Calculated properties

gaseous SbF2Br (name: bromodifluoroantimony) was studied in binary-encounter-Bethe (BEB) theory on Hartree-Fock orbitals with an ωB97M-V threshold (remark: not checked against measurements), where its peak total electron-impact ionization cross section equals 8.83 Å² and its electron energy at the peak of the ionization cross section equals 80 eV.
Within PBEsol, the Si adatom on the Si-terminated (021) surface of C49 TiSi₂ (most stable of the surface-atom displacements tried in the original surface cell) (remark: the same calculation in r2SCAN missed its lab check on pure metals' adatoms; a lower path may exist; uses lower magnetic states in which it wasn't relaxed) is found to have a migration barrier (across [100]) of 1.19 eV and an activation energy of diffusion, formation plus migration (across [100], stoichiometric crystal at 300 °C) of 1.52 eV.